Simulation summary

BH adlayer on the W(110) surface, 1.14 nm² of surface per periodic cell / rev-vdW-DF2 (remark: lies above a mixture of thinner and denser layers in rev-vdW-DF2) / Φ at 2.6 adsorbates per nm² 5.04 eV / average net Bader charge on each adsorbate at 2.6 nm^-2 -0.63 e / Φ at 10.5 adsorbates per nm² 5.24 eV / average net Bader charge on each adsorbate at 10.5 nm^-2 -0.43 e
HfO2/SiO2 on Si0.75Ge0.25(001) strained to Si, Si dangling bond (backed by two Ge and one O) with Sb in place of the Si (charge 0; at the Si0.75Ge0.25/SiO2 interface at the channel's lower face; nearest its centre are Sb at 0.0 Å, O at 2.0 Å and Ge at 2.6 Å) in a stack / PBEsol on HSE06 geometries (remark: atoms' shifts narrowly missed their lab check; one small model of the interface; the alloy is an ordered stand-in) / defect-induced initial-state ΔE<sub>B</sub>(O 1s) for one atom at a distance of 2.0 Å from the defect center -0.36 eV / defect-induced initial-state Ge 2p binding-energy shift averaged over 2 atoms 2.6 Å from the defect center 0.10 eV / defect-induced initial-state ΔE<sub>B</sub>(Si 2p) for one atom at a distance of 3.5 Å from the defect center -0.22 eV / defect-induced initial-state ΔE<sub>B</sub>(O 1s) for one atom at a distance of 3.8 Å from the defect center 0.06 eV / defect-induced initial-state ΔE<sub>B</sub>(O 1s) for one atom at a distance of 4.0 Å from the defect center 0.00 eV / defect-induced initial-state ΔE<sub>B</sub>(Si 2p) for one atom at a distance of 4.0 Å from the defect center -0.03 eV
otherwise H-covered diamond(001)-2×1, reaction C2H4(g) → C2H4* (addition to dangling bonds; one C atom bonds to the bare site) at a bare C atom, adjacent C-H group, surface supercell of 1.01 nm² / r²SCAN+rVV10 (remark: this method missed its lab check on barriers) / ΔE‡ (from the adsorbed state) 0.10 eV / ΔE‡ measured from the infinitely separated reactants -0.09 eV / E<sub>a</sub>,rev 1.06 eV / energetic span of the reaction path (largest rise from any state to a later one) 0.10 eV
Ge(GeH<sub>3</sub>)F<sub>2</sub>-GeH<sub>3</sub> + H<sub>2</sub>O<sub>2</sub> reaction in water (Ge–Ge bond oxidation, Ge cluster model), 3 more waters included explicitly, 1 mol dm⁻³ etchant, oxidation proceeds stepwise / ωB97M-V/SMD//B3LYP-D4 (remark: this method missed its lab check) / Gibbs free energy of the reactant complex relative to the separated reactants at 25 °C 23.8 kJ/mol / Gibbs energy change at 25 °C on going from the separated reactants to transition state 1 (Ge-O formation accompanied by 2 H transfers) 58.5 kJ/mol / ΔG(INT) vs. separated reactants (adduct, 25 °C) 55.1 kJ/mol / free energy of the second transition state (formation of the Ge-O bond with cleavage of the Ge-Ge and O-O bonds) with respect to the isolated reactants at 25 °C 118.7 kJ/mol / G(product complex) − G(separated reactants) at 25 °C -351.8 kJ/mol
W-decorated Σ13(510)/[001] STGB in bcc-Mo, on Mo sites, solute coverage 1.32 atoms/nm² / LAK + Landauer transport (remark: the same calculation in r2SCAN missed its lab check on pure metals' clean boundaries; the solute hardly binds there; the solute's site lies off the boundary plane; may not be converged) / ΔRA relative to the clean boundary 0.007 fΩ m² / specific resistance 0.632 fΩ m² / mean probability of electron backscattering at the interface 42.9 % / Landauer conductance per unit area 0.6797 ×10¹⁵ S/m²
gaseous PbH4, name: lead tetrahydride / binary-encounter-Bethe (BEB) theory on Hartree-Fock orbitals with an ωB97M-V threshold (remark: not checked against measurements; too low, as an outer core shell is left out) / peak total electron-impact ionisation cross-section 6.53 Å² / electron impact energy at maximum σ<sub>ion</sub> 52 eV
Br⁺ fragment ion production via e⁻ + SiOBr → SiO + Br⁺ + 2e⁻ in the gas phase / CCSD(T)//ωB97X-D3(BJ) (remark: not checked against measurements) / minimum energy thermochemically required for the reaction at 0 K 12.79 eV
gaseous HfCl3(OSiH3), name: trichloro(siloxo)hafnium / ωB97X-D3(BJ) / Hf Hirshfeld charge 0.74 e / net charge on each Cl atom from Hirshfeld population analysis -0.19 e / Hirshfeld charge on the siloxo ligand -0.18 e
ZnInGaO<sub>4</sub> (R3m), Ge replacing Ga, ordered approximant, 1e20 defects/cc, each with charge +1, excl. free-carrier scattering, directional avg. / r²SCAN + T-matrix and Boltzmann transport (remark: this method missed its lab check on dopants that give free carriers; the defect's scattering is probably a little low; the real, disordered material conducts heat much less well) / lattice thermal conductivity (T = 300 K, boundary mean free path Λ<sub>b</sub> = 20 nm) 5.64 W/(m K) / lattice thermal conductivity (T = 300 K, boundary mean free path Λ<sub>b</sub> = 100 nm) 10.2 W/(m K) / lattice thermal conductivity (T = 300 K, boundary mean free path Λ<sub>b</sub> = 1000 nm) 17.3 W/(m K)
dissociation of adsorbed Hf(NH<sub>2</sub>) into adsorbed Hf(NH) and H on the Hf/N-terminated HfN(100) surface / optB88-vdW//rev-vdW-DF2 (remark: the same calculation in rev-vdW-DF2 missed its lab check; the program warned about an electronic state; the barrier may be too low, as DFT didn't follow the whole path) / E<sub>TS</sub> − E<sub>IS</sub>, with the adsorbed reactant as initial state 0.82 eV
Rh (Fm-3m), Li on a lattice site / LAK + defect scattering theory / residual resistivity per atomic percent in the dilute limit 3.12 μΩ cm per at.%
LaYbO<sub>3</sub> in its perovskite form, Pnma (No. 62), relaxed to zero stress / GGA-PBEsol (remark: not checked against measurements) / softest optical mode frequency at Γ (20 atoms per cell, LO-TO splitting not included) 75 1/cm / highest optical phonon frequency at q = 0 (20-atom cell, no non-analytical correction) 634 1/cm
bare Cu(111), ordered monolayer of the thiol C11H25NS (R-SH → RS* + ½ H2, R = 11-aminoundecyl), 5.21 molecules per nm², 2 per cell / rev-vdW-DF2 (remark: not checked against measurements; without the metal adatoms that real thiolates bind) / average reaction energy per adsorbate (uncoated surface and gas as reference, negative = favourable) -2.06 eV / areal reaction energy ΔE/A (uncoated surface and gas as reference, ΔE < 0 favorable) -10.7 eV/nm²
first intermediate in the wet etching of silicon nitride by NH<sub>2</sub>O⁻(aq), modeled as Si-N bond breaking in the Si(NHSiH<sub>3</sub>)<sub>3</sub>-NH<sub>2</sub> cluster, 3 further explicit waters, etchant at 1 mol/L, associative path; at this point: adduct / ωB97M-V/SMD//B3LYP-D4 / Si(central)–N(leaving) Wiberg index 0.59 / IAO charge on the central Si atom 1.68 e / IAO partial charge of the leaving nitrogen atom -0.98 e / WBI of the newly formed Si–O bond 0.48
Zr(NEtMe)4 adsorbed on bare TiN(100), molecularly adsorbed at 0.56 per nm² / vdW-DF2 (remark: the same calculation in r2SCAN+rVV10 missed its lab check) / adsorption energy E<sub>ads</sub> (negative = exothermic) -1.66 eV
bare Cu(111) versus amorphous SiO2 with 4.1 OH per nm², initial uptake of bis(cyclopentadienyl)dimethylhafnium after the inhibitor (dimethylamino)trimethylsilane (100 Pa; a layer with a one-molecule gap in each cell wherever it stays), precursor at 10 Pa / transition-state theory on optB88-vdW//r²SCAN+rVV10 (no better than guessing on published processes) (remark: r2SCAN+rVV10 missed its lab check on sticking probabilities; first steps on ideal surfaces, not a film's selectivity; one patch of a glass that a learned potential made; the limits are for a further step that takes 1 s or no time; the slab has a lower form; this approach missed its lab check on selectivity; uptake on Cu(111) may be too high; uptake on SiO2 is rough) / lower estimate of log10 of the relative uptake rate, Cu(111) vs. SiO<sub>2</sub>, at T = 150 °C -4.3 / lower estimate of log10 of the relative uptake rate, Cu(111) vs. SiO<sub>2</sub>, at T = 250 °C -3.6 / upper limit of log10 of the uptake rate on Cu(111) over that on SiO<sub>2</sub> at 150 °C 1.4 / upper limit of log10 of the uptake rate on Cu(111) over that on SiO<sub>2</sub> at 250 °C 1.3
Ge, interstitial P, μ<sub>i</sub> = μ<sub>i</sub>(pure element) for every species / r²SCAN with HSE06 band edges (remark: an unsure finite-size correction; a lower state may be missing; not checked against measurements) / energy of defect formation with the Fermi level at the gap centre 3.52 eV / equilibrium charge state for a mid-gap Fermi level 0.00 e
free-standing (-111) slab of monoclinic (P21/c) ZrO<sub>2</sub> with 6 cation layers, bare, doped with 1 Si for Zr per 44 Å² cell, dopants in the middle layers / r²SCAN on r²SCAN+rVV10 geometries (remark: not checked against measurements) / solution energy with α-cristobalite consumed and monoclinic ZrO<sub>2</sub> released 2.124 eV per Si / absolute change on doping in the vacuum-level difference between the two faces 0.45 eV
reaction Al(CH3)(Cp)* → Al(Cp)* + CH3* on Al-terminated γ-TiAl(110) / rev-vdW-DF2 (remark: this method missed its lab check) / E<sub>TS</sub> − E<sub>IS</sub>, with the adsorbed reactant as initial state 0.06 eV
P4mm BaTiO<sub>3</sub>(001) ferroelectric capacitor with SrO-terminated SrMoO<sub>3</sub>(001) top and bottom electrodes in short circuit, 17 cation-containing layers, TiO<sub>2</sub> facing the electrodes, cubic SrMoO<sub>3</sub> perovskite strained into registry with the film, atomically abrupt, monodomain / r²SCAN+rVV10 (remark: not checked against measurements) / ε<sub>zz</sub> at the film center (relative to bulk at the same in-plane lattice) -0.7 % / avg. out-of-plane polar cation–anion offset (bulk) 0.14 angstrom
SiF<sub>4</sub> adsorbed on hydroxylated m-HfO<sub>2</sub>(-111), 2.3 terminal + 2.3 bridging OH nm⁻², molecularly adsorbed at 0.76 per nm² / HSE06-D3//r²SCAN+rVV10 (remark: not checked against measurements) / adsorption energy E<sub>ads</sub> (negative = exothermic) -2.19 eV
amorphous In-Ga-O with In:Ga = 1:1, O atom (bonded to 2 In and 2 Ga; 3.77 Å from the defect) at interstitial H (charge +1; as a hydroxyl; nearest metals Ga at 2.4 Å, In at 2.7 Å, Ga at 2.8 Å, In at 2.9 Å and In at 3.1 Å) / HSE06 on r²SCAN geometries (remark: such values missed their lab check; a learned potential made the glass; includes a lasting rearrangement of the glass) / ¹⁷O quadrupolar coupling constant C_Q 3.21 MHz
step N<sub>2</sub>H<sub>4</sub>* + O* → NH<sub>2</sub>NH* + OH* on Ru(0001) with a preadsorbed O coverage of 5.9 nm⁻², 1.02 nm² of surface per periodic cell / rev-vdW-DF2 (remark: not checked against measurements) / reaction energy for separately adsorbed reactants and products -0.24 eV
MgAl2O4 spinel (Fd-3m), In on Mg's site, with the pure elements as reservoirs / HSE (remark: not checked against measurements) / energy of defect formation with the Fermi level at the gap centre 3.60 eV / equilibrium charge state for a mid-gap Fermi level 1 e / formation energy E<sub>f</sub> of the defect with charge +1 for a Fermi level at the top of the valence band 0.01 eV / formation energy E<sub>f</sub> of the defect with charge 0 for a Fermi level at the top of the valence band 5.87 eV / formation energy E<sub>f</sub> of the defect with charge -1 for a Fermi level at the top of the valence band 12.31 eV
one W atom on a freestanding ML h-BN membrane with a tetra-vacancy (B site and its three nearest-neighbour sites empty) / rev-vdW-DF2 on r²SCAN+rVV10 geometries (remark: the same calculation in r2SCAN+rVV10 missed its lab check) / −ΔE<sub>ads</sub> at the most stable site, relative to the free atom 3.52 eV / ΔE at the most stable site, relative to an adatom on the defect-free sheet -3.17 eV
InAs (P63mc), extrinsic stacking fault on (0001) / HSE06 on r²SCAN geometries (remark: not checked against measurements) / fault energy per unit area -40.5 mJ/m²
removal of one fluorine atom from an isolated HCOF molecule to leave HCO / CCSD(T)//ωB97X-D3(BJ) (remark: not checked against measurements) / bond dissociation energy at 0 K 5.11 eV
amorphous In-Ga-Zn-O (In:Ga:Zn = 1:1:2), O atom (neighbours Ga at 1.81 Å (which has 4 O), Ga at 1.86 Å (3 O), In at 2.25 Å (6 O); 2.69 Å from the defect) at an O vacancy (charge +1; the missing O was bonded to 1 In, 1 Ga and 2 Zn; nearest metals Ga at 1.7 Å, Zn at 2.2 Å, In at 2.4 Å, Zn at 2.9 Å and Ga at 3.2 Å) / LAK on r²SCAN geometries (remark: not checked against measurements; a learned potential made the glass; this form is never the stable one in HSE06) / isotropic ¹⁷O hyperfine constant a<sub>iso</sub> -48.3 MHz / ¹⁷O hyperfine principal value (smallest in magnitude) -36.1 MHz / ¹⁷O hyperfine coupling A<sub>yy</sub> (intermediate-magnitude principal value) -36.3 MHz / principal value of A(¹⁷O) with the largest magnitude -72.4 MHz
PtSi(011) slab with one C atom substituted at the Pt site 4.0 Å below its Si-terminated surface, C relaxes to an off-site position, axes chosen so that b < a < c / rev-vdW-DF2 / height of the carbon atom over the uppermost atoms of the pristine surface -4.07 angstrom / Δr(C) relative to the lattice site 1.07 angstrom / nearest-neighbor C–Si distance 1.85 angstrom / nearest-neighbor C–Pt distance 2.17 angstrom / net Bader charge of C -2.12 e / maximum host-atom displacement 0.71 angstrom
gas-phase dissociative electron attachment e⁻ + LaMe2(OH) → LaMe(OH)⁻ + CH3 / r²SCAN-D4//ωB97X-D3(BJ) (remark: not checked against measurements) / minimum energy thermochemically required for the reaction at 0 K 1.90 eV
unsupported (111) nanosheet comprising 4 cationic layers of orthorhombic Pbcn-Hf<sub>0.5</sub>Zr<sub>0.5</sub>O<sub>2</sub>, indexed with a = 4.9 Å, b = 5.7 Å, c = 5.2 Å, alternating Hf/Zr layers, no adsorbates / r²SCAN+rVV10 (remark: not checked against measurements; it may have no barrier to the lower form; only metastable) / surface stress f along the 7.18 Å cell axis (f > 0 for tension) 1.82 N/m / surface stress ⊥ 7.18 Å cell edge (+ tensile, − compressive) 1.65 N/m / absolute value of the shear surface stress τ<sub>xy</sub> with x parallel to the 7.18 Å lattice vector 0.58 N/m
conversion of singlet octahedral [In(OH)<sub>2</sub>(H<sub>2</sub>O)<sub>4</sub>]⁺ to singlet trigonal bipyramidal [In(OH)<sub>2</sub>(H<sub>2</sub>O)<sub>3</sub>]⁺ in aqueous solution, water in the balanced reaction taken as liquid / LC-ωPBE-D3(BJ)/SMD//B3LYP-D4 with no outer waters (remark: not checked against measurements) / standard-state Gibbs free energy change (25 °C) 7.3 kJ/mol